{"compound": "CH3CHCHC* dissociation to CH2CHCHC* + H* at the (111) surface of platinum", "method": "optB88-vdW//rev-vdW-DF2", "remark": "the same calculation in rev-vdW-DF2 missed its lab check; the barrier may be too low, as DFT didn't follow the whole path", "activation barrier from the adsorbed reactant [eV]": 0.74}
{"compound": "reaction CoCp2* → Co(Cp)* + (Cp)* on Co/Si-terminated CoSi(100) precovered with 10.2 H per nm²", "system": "in-plane cell area 1.56 nm²", "method": "optB88-vdW//rev-vdW-DF2", "remark": "the same calculation in rev-vdW-DF2 missed its lab check on clean surfaces' barriers; includes a transfer of charge that depends on the cell, and is probably overstated; a lower path may have been missed; DFT didn't follow the whole path", "activation barrier from the adsorbed reactant [eV]": 1.34}
{"compound": "H2O* decomposition to OH* and H* on the (211) face of iridium carrying 1.6 acetylacetonate groups per square nanometer", "system": "1.82 nm² cell, acac: acetylacetonate", "method": "rev-vdW-DF2", "remark": "this method missed its lab check on clean surfaces' barriers; the layer rearranges into a lower form than its reference; the layer has a lower arrangement that the search missed; counts from the reactant's rearranged layer; the top may be too high, as its layer is in a higher form than the reactant's; the search may have missed a lower arrangement of the layer", "activation barrier from the adsorbed reactant [eV]": 0.77}
{"compound": "SiFCH3* decomposition to CH3* and SiF* over the Si-terminated (210) facet of HfSi (lattice parameters ordered b < c < a)", "method": "rev-vdW-DF2", "remark": "this method missed its lab check", "activation barrier from the adsorbed reactant [eV]": 1.35}
{"compound": "reaction Mo(PhEt)2* → Mo(PhEt)* + PhEt* on Mo(110) precovered with 1.1 PhEt per nm²", "system": "1.75 nm² cell, PhEt: ethylbenzene", "method": "rev-vdW-DF2", "remark": "this method missed its lab check on clean surfaces' barriers; only an estimate, as no saddle converged", "activation barrier from the adsorbed reactant [eV]": 1.08}
{"compound": "the reaction AlCl3* → AlCl2* + Cl* on Al/Ru-terminated RuAl(110)", "method": "RPBE//rev-vdW-DF2", "remark": "it probably has a faster way to split", "activation barrier from the adsorbed reactant [eV]": 0.17, "energy of the transition state relative to the gas-phase reactant [eV]": -1.04}
{"compound": "the reaction Cu(dmap)2* → Cu(CH3N(CH3)CH2CH(CH2)O)(dmap)* + H* on Al-terminated θ-CuAl2(001) precovered with 16.4 H per nm²", "system": "1.83 nm² cell, dmap: 1-dimethylamino-2-propoxide", "method": "r2SCAN+rVV10//rev-vdW-DF2", "remark": "the same calculation in rev-vdW-DF2 missed its lab check on clean surfaces' barriers; the surface itself rearranges; a bond is so stretched that an adsorbate may be little more than its pieces; the layer rearranges into a higher form than its reference, and a lower one may exist; an adsorbed state may be short-lived; it may split as it lands; the barrier may be far too high, as the path may not begin at the reactant's lowest pose; may include a further rebuilding of the surface", "activation barrier from the adsorbed reactant [eV]": 3.79}
{"compound": "reaction N2H4* → 2 NH2* on Rh(111) precovered with 1.3 hfac per nm²", "system": "1.57 nm² cell, hfac: hexafluoroacetylacetonate", "method": "RPBE//rev-vdW-DF2", "activation barrier from the adsorbed reactant [eV]": 0.60, "reverse activation barrier from the separately adsorbed products [eV]": 1.55}
{"compound": "the reaction Ru(cymene)(chd)* → Ru(cymene)* + chd* on Ru(10-11)", "system": "chd: 1,3-cyclohexadiene, cymene: p-cymene", "method": "rev-vdW-DF2", "remark": "this method missed its lab check; the path may rise further; only an estimate, as no saddle converged", "activation barrier from the adsorbed reactant [eV]": 1.26, "energy of the transition state relative to the gas-phase reactant [eV]": -0.73}
{"compound": "*CH3CCH3 → *CH3CCH2 + *H on Ni2Al3(10-11) (Al-terminated)", "method": "RPBE//rev-vdW-DF2", "activation barrier from the adsorbed reactant [eV]": 1.17}
{"compound": "SiClI2(ads) → SiI2(ads) + Cl(ads) on Ti5Si3(0001) with mixed Si/Ti termination", "method": "rev-vdW-DF2", "remark": "this method missed its lab check; the program warned about an electronic state; an earlier saddle may be higher; further bonds break past the saddle", "activation barrier from the adsorbed reactant [eV]": 0.17}
{"compound": "dissociation of adsorbed cyclo[C(CH2CH3)(SiI3)CHCHCHCH] into adsorbed EtCp and SiI3 on the Co/Si-terminated (110) surface of CoSi2", "method": "r2SCAN+rVV10//rev-vdW-DF2", "remark": "the same calculation in rev-vdW-DF2 missed its lab check", "activation barrier from the adsorbed reactant [eV]": 0.40, "energy of the transition state relative to the gas-phase reactant [eV]": -0.91}